DFT results

Within r2SCAN molecular dynamics, the recoil ejection of O from the surface of rearranged form of fluorinated β-Ga2O3(010), with terminal F and bridging F (kick 50° from the outward normal at a random open azimuth to the O atom, which has 3 O-Ga bonds to the surface and lies 1.75 Å below the highest atom, 1.37 nm² cell at 0 K) (remark: not checked against measurements) is found to have an outward kinetic energy left to the O once it has escaped (estimated after a recoil of 12.45 eV) of 0.38 eV, an outward kinetic energy left to the O once it has escaped (estimated after a recoil of 13.83 eV) of 1.54 eV and an outward kinetic energy left to the O once it has escaped (estimated after a recoil of 17.85 eV) of 4.20 eV.